DFT results

IrNi3GeSi3 (Pm) was studied in BLYP, where its density of states within about 0.2 eV of the Fermi level equals 0.313 states/eV per atom.

Within PBE+SOC, GeSi4C (#156) is found to have a density of states within about 0.2 eV of the Fermi level of 0.051 states/eV per atom.

YNbMo4 (#216) was studied in PBE, where its density of states within about 0.2 eV of the Fermi level equals 0.549 states/eV per atom.

ZrTiN2 (R-3m) (-1.5% biaxial strain in the (0001) plane) was studied in r2SCAN, where its density of states within about 0.2 eV of the Fermi level equals 0.328 states/eV per atom.

Within RPBE, HfSiTe (#129) is found to have a density of states within about 0.2 eV of the Fermi level of 0.155 states/eV per atom.

Within PBE, TaWC2 (#166) is found to have a density of states within about 0.2 eV of the Fermi level of 0.388 states/eV per atom and a mean Fermi velocity of 7.251 10⁵ m/s.

Within r2SCAN+D3(BJ), La3Pb (#221) is found to have a density of states within about 0.2 eV of the Fermi level of 1.385 states/eV per atom.

NiAuPb4 (I422) was studied in PBEsol, where its density of states within about 0.2 eV of the Fermi level equals 0.559 states/eV per atom.

CuScO2 (#123) was studied in LDA, where its density of states within about 0.2 eV of the Fermi level equals 0.303 states/eV per atom and its mean Fermi velocity equals 5.067 10⁵ m/s.

Within r2SCAN, VFeC (#156) (ε = +1.6% along [0001], all other strain components zero) is found to have a density of states within about 0.2 eV of the Fermi level of 0.704 states/eV per atom, a mean Fermi velocity of 2.684 10⁵ m/s, a spin polarisation near the Fermi level of 25.80 % and a largest spin moment on one atom of 1.924 μB.

Within r2SCAN, SbNbTe4 (#187) (+2.4% axial strain in the [1-100] direction) is found to have a density of states within about 0.2 eV of the Fermi level of 0.823 states/eV per atom.

Within PBEsol, Au3Ag3Sn2 (#6) (shear strain of +3% between the [001] and [010] directions) (remark: doubtful) is found to have a density of states within about 0.2 eV of the Fermi level of 0.311 states/eV per atom.

Within PBEsol, Ru3NiSi4 (#6) (under biaxial strain of -3.6% in the (100) plane, other dimensions fixed) is found to have a density of states within about 0.2 eV of the Fermi level of 0.355 states/eV per atom and a mean in-plane stress, positive in tension of -21.59 GPa.

TaSi4CGe4 (#160) was studied in PBEsol, where its density of states within about 0.2 eV of the Fermi level equals 0.401 states/eV per atom.

Within PBEsol, CuGaS2 (#123) is found to have a density of states within about 0.2 eV of the Fermi level of 0.370 states/eV per atom, a mean Fermi velocity of 7.117 10⁵ m/s, a shear modulus (Hill average) of 50.51 GPa, a Young's modulus (Hill average) of 131.0 GPa, an elastic constant C11 of 165.8 GPa and an elastic constant C12 of 75.09 GPa.

Within PBEsol, Y4GaSb (#166) is found to have a density of states within about 0.2 eV of the Fermi level of 0.950 states/eV per atom.

NbTa3P4 (#6) (ε = +2.4% along [100], all other strain components zero) was studied in PBE, where its density of states within about 0.2 eV of the Fermi level equals 0.428 states/eV per atom, its energy relative to the unstrained cell equals 6.618 meV/atom and its uniaxial stress, positive in tension equals 5.351 GPa.

VTiCN (#160) was studied in AM05, where its density of states within about 0.2 eV of the Fermi level equals 0.410 states/eV per atom and its mean Fermi velocity equals 4.369 10⁵ m/s.

Within PBEsol, β-AlPt is found to have a density of states within about 0.2 eV of the Fermi level of 0.333 states/eV per atom.

HfSnS4 (Cmmm) was studied in PBEsol, where its density of states within about 0.2 eV of the Fermi level equals 0.077 states/eV per atom.

Nb3CrN4 (#12) was studied in PBEsol (remark: not the ground state), where its density of states within about 0.2 eV of the Fermi level equals 0.527 states/eV per atom, its spin polarisation near the Fermi level equals 22.86 % and its largest spin moment on one atom equals 1.928 μB.

Within vdW-DF-cx, AlBNSb (Cm) (-0.75% uniaxial strain along [010]) is found to have a density of states within about 0.2 eV of the Fermi level of 0.306 states/eV per atom.

Within rVV10, rhombohedral MoB2 is found to have a density of states within about 0.2 eV of the Fermi level of 0.324 states/eV per atom.

A two-dimensional (2D) nanosheet of SrSbSe2Br was studied in r2SCAN, where its density of states within about 0.2 eV of the Fermi level equals 0.355 states/eV per atom.